## RuInNiLaO₆ (P4₂)
r²SCAN+U results
formation energy from the elements: -2.06 eV atom⁻¹

## InTbSiO₅ (P2₁2₁2₁)
r²SCAN results
remark: 4f levels left out
calculated band gap: 4.07 eV

## Fe₂CuTlSe₂S₂ (P2)
HSE06 results
calculated band gap: 1.61 eV

## CO2 (P212121)
HSE06 results
calculated Eg (direct): 6.53 eV